DFT results

crystal & space group & case & theory & ionization potential [eV] \\
\hline
InAl2PSb2 & P3m1 & (11-20) surface, 4.3 Å film & r²SCAN & 5.53 \\